First-principles data

ordered Sr₂Ta₀.₅Nb₀.₅NO₃ (Amm2, orthorhombic) / HSE06 / volumetric mass density: 6.029 g/cc / average nearest-neighbour interatomic distance: 2.128 Å / lattice constant a: 5.715 Å / b-axis lattice constant: 12.48 Å / lattice constant c: 5.778 Å / ⟨dNN⟩ (Nb site, 6-fold coordination): 2.033 Å
1T-hafnium disulfide / HSE06+BSE / electron–hole binding energy of the lowest direct excitonic state: 0.260 eV / lowest bright exciton energy: 2.494 eV
Al₅Cu₆Ta (Cmmm, orthorhombic) / r2SCAN+rVV10+SOC / E_form: -0.14 eV atom⁻¹
RhKBr₆ (R3̄, rhombohedral) / rSCAN (remark: doubtful: a missing or small moment may come from starting with too little spin, or none) / N(E) within ~0.2 eV of EF: 1.043 states/eV per atom
AlNb₂N (P6₃/mmc, hexagonal), (101̄0) plane strained biaxially by +1.2% / r²SCAN / N(E) within ~0.2 eV of EF: 0.269 states/eV per atom / energy relative to the unstrained structure: 4.599 meV atom⁻¹ / average in-plane stress (σxx + σyy)/2 (tensile > 0): 4.381 GPa
PtSnS₄ (Imma, orthorhombic) / PBEsol / E_form: -0.45 eV atom⁻¹
BaSeP₂O₈ (C2/m, monoclinic) / MACE-MPA-0 (machine-learned potential) / E_form: -2.16 eV atom⁻¹
AlRuTa (Amm2, orthorhombic) / SCAN / average volume per atom: 15.1 Å3/atom